When CaMg2N2 in P-3m1 (-2.4% (0001) biaxial strain, out-of-plane dimension fixed) is calculated with DFT (PBEsol), the avg. NN distance rNN is 2.163 Å, the minimum distance from Ca to its nearest neighbors is 2.542 Å and the longest Ca bond length in the first coordination shell is 2.542 Å.
We ran DFT (PBEsol) on Zr4Al2CN in P-3m1 (cell parameters taken from Ti4Al2CN) and found that its avg. NN distance rNN is 2.293 Å and its mean distance d_avg of the 3 nearest atoms from the Zr site is 2.146 Å.
We ran DFT (PBEsol) on MgZnO2 in R-3m (+1.6% [1-100] uniaxial strain, lateral dimensions fixed) and found that its avg. NN distance rNN is 2.118 Å, its minimum distance from O to its nearest neighbors is 2.110 Å and its longest O bond length in the first coordination shell is 2.163 Å.
When ScInAl2N4 in P4mm (cell parameters taken from ScGaAl2N4) is calculated with DFT (PBEsol), the avg. NN distance rNN is 1.976 Å and the mean distance d_avg of the 6 nearest atoms from the In site is 2.165 Å.
We ran DFT (PBEsol) on SrSn2Si2 in P-3m1 (cell parameters taken from SrAl2Si2) and found that its avg. NN distance rNN is 2.640 Å and its mean distance d_avg of the 4 nearest atoms from the Sn site is 2.622 Å.
We ran DFT (r2SCAN) on SrHgO2 in R-3m (+1.5% (0001) biaxial strain, out-of-plane dimension fixed) and found that its avg. NN distance rNN is 2.130 Å, its minimum distance from Sr to its nearest neighbors is 2.554 Å and its longest Sr bond length in the first coordination shell is 2.554 Å.
When CdGeO3 ilmenite in R-3 (on the lattice of CdTiO3) is calculated with DFT (PBEsol), the avg. NN distance rNN is 1.982 Å and the mean distance d_avg of the 6 nearest atoms from the Ge site is 1.945 Å.
We ran DFT (PBEsol) on CaCdC2O6 in R-3 (cell parameters taken from CaMgC2O6) and found that its avg. NN distance rNN is 1.471 Å and its mean distance d_avg of the 6 nearest atoms from the Cd site is 2.215 Å.
We ran DFT (PBEsol) on hcp Os ([0001], [1-100] shear strain component = +2.25%) and found that its avg. NN distance rNN is 2.641 Å, its minimum distance from Os to its nearest neighbors is 2.641 Å and its longest Os bond length in the first coordination shell is 2.728 Å.
We ran DFT (r2SCAN) on AlTiCN in P3m1 (on the lattice of AlWCN) and found that its avg. NN distance rNN is 1.948 Å and its mean distance d_avg of the 4 nearest atoms from the Ti site is 2.001 Å.
When CaCN2 in R-3m (cell parameters taken from CdCN2) is calculated with DFT (PBEsol), the avg. NN distance rNN is 1.512 Å and the mean distance d_avg of the 6 nearest atoms from the Ca site is 2.365 Å.
We ran DFT (PBEsol) on PdAuSn in I4/mmm (cell parameters taken from CuAuSn) and found that its avg. NN distance rNN is 2.675 Å and its mean distance d_avg of the 12 nearest atoms from the Pd site is 2.813 Å.
When ZnTe (+3% [111] uniaxial strain, lateral dimensions fixed) is calculated with DFT (PBEsol), the avg. NN distance rNN is 2.646 Å, the minimum distance from Te to its nearest neighbors is 2.646 Å and the longest Te bond length in the first coordination shell is 2.673 Å.
When NiAl in P4/mmm (on the lattice of NiZn) is calculated with DFT (PBEsol), the avg. NN distance rNN is 2.483 Å and the mean distance d_avg of the 12 nearest atoms from the Al site is 2.545 Å.
We ran DFT (PBEsol) on D022 VAl3 in I4/mmm (-2.4% uniaxial strain along [110], other dimensions held) and found that its avg. NN distance rNN is 2.580 Å, its minimum distance from V to its nearest neighbors is 2.580 Å and its longest V bond length in the first coordination shell is 2.768 Å.
When C16 Zr2Ni in I4/mcm (cell parameters taken from Zr2Si) is calculated with DFT (PBEsol), the avg. NN distance rNN is 2.731 Å and the mean distance d_avg of the 10 nearest atoms from the Ni site is 2.751 Å.
We ran DFT (PBEsol) on ZnTiO3 in R-3 (cell parameters taken from CdTiO3) and found that its avg. NN distance rNN is 1.924 Å and its mean distance d_avg of the 6 nearest atoms from the Zn site is 2.335 Å.
When In2GaN3 in P-3m1 (cell parameters taken from Sc2GaN3) is calculated with DFT (PBEsol), the avg. NN distance rNN is 2.171 Å and the mean distance d_avg of the 6 nearest atoms from the In site is 2.236 Å.
When ZnO (+3.6% (0001) biaxial strain, out-of-plane dimension fixed) is calculated with DFT (PBEsol), the avg. NN distance rNN is 2.021 Å, the minimum distance from O to its nearest neighbors is 2.021 Å and the longest O bond length in the first coordination shell is 2.025 Å.
We ran DFT (r2SCAN) on TiSiO4 in I-4 (on the lattice of GeSiO4) and found that its avg. NN distance rNN is 1.649 Å and its mean distance d_avg of the 4 nearest atoms from the Ti site is 1.803 Å.
When Sc2AlN3 in I4/mmm (+4.5% [001] uniaxial strain, lateral dimensions fixed) is calculated with DFT (PBEsol), the avg. NN distance rNN is 2.170 Å, the minimum distance from Sc to its nearest neighbors is 2.183 Å and the longest Sc bond length in the first coordination shell is 2.432 Å.
When body-centered cubic Na (+1% (110) biaxial strain) is calculated with DFT (PBEsol) (remark: doubtful), the avg. NN distance rNN is 3.596 Å, the minimum distance from Na to its nearest neighbors is 3.596 Å and the longest Na bond length in the first coordination shell is 3.649 Å.
We ran DFT (PBEsol) on alpha-Ca (-4.5% (001) biaxial strain, out-of-plane dimension fixed) and found that its avg. NN distance rNN is 3.684 Å, its minimum distance from Ca to its nearest neighbors is 3.684 Å and its longest Ca bond length in the first coordination shell is 3.771 Å.
When TiAgIrAl in F-43m (cell parameters taken from TiRuIrAl) is calculated with DFT (PBEsol), the avg. NN distance rNN is 2.614 Å and the mean distance d_avg of the 8 nearest atoms from the Ag site is 2.614 Å.
When SrCd in Pm-3m (+1.12% shear strain between [001] and [110]) is calculated with DFT (PBEsol), the avg. NN distance rNN is 3.429 Å, the minimum distance from Cd to its nearest neighbors is 3.429 Å and the longest Cd bond length in the first coordination shell is 3.465 Å.
When MgPtSb in F-43m (cell parameters taken from YPtSb) is calculated with DFT (PBEsol), the avg. NN distance rNN is 2.827 Å and the mean distance d_avg of the 4 nearest atoms from the Mg site is 2.827 Å.
We ran DFT (r2SCAN) on α-GeTe in R3m (+1.6% biaxial strain in the (0001) plane, other dimensions held) and found that its avg. NN distance rNN is 2.838 Å, its minimum distance from Ge to its nearest neighbors is 2.838 Å and its longest Ge bond length in the first coordination shell is 3.331 Å.
We ran DFT (PBEsol) on AlSb in F-43m (+5.4% shear strain between [001] and [110]) and found that its avg. NN distance rNN is 2.641 Å, its minimum distance from Sb to its nearest neighbors is 2.641 Å and its longest Sb bond length in the first coordination shell is 2.693 Å.
When MgSc in Pm-3m (cell parameters taken from MgAg) is calculated with DFT (PBEsol), the avg. NN distance rNN is 2.843 Å and the mean distance d_avg of the 8 nearest atoms from the Sc site is 2.843 Å.
We ran DFT (PBEsol) on YNi2B2C in I4/mmm (-3% (001) biaxial strain, out-of-plane dimension fixed) and found that its avg. NN distance rNN is 1.815 Å, its minimum distance from C to its nearest neighbors is 1.478 Å and its longest C bond length in the first coordination shell is 1.478 Å.
We ran DFT (PBEsol) on C15 TaV2 in Fd-3m (+3% (001) biaxial strain, out-of-plane dimension fixed) and found that its avg. NN distance rNN is 2.667 Å, its minimum distance from V to its nearest neighbors is 2.531 Å and its longest V bond length in the first coordination shell is 2.568 Å.
We ran DFT (PBEsol) on VN in P-62m (on the lattice of TaN) and found that its avg. NN distance rNN is 2.016 Å and its mean distance between the V site and its first-shell neighbors is 2.132 Å.